Formula; Space group; Method; N(E) within ~0.2 eV of EF [states/eV per atom]; Mean Fermi velocity ⟨vF⟩ [10⁵ m/s]; Structural energy difference relative to the Fm-3m form [meV/atom]
AuBa2Sb; P4/mmm; PBEsol; 0.342; 5.003; 85.35